{"compound": "rhombohedral TlBiTe2", "space_group": "R-3m, rhombohedral", "method": "r2SCAN", "atomic volume [Å³/atom]": 35.7}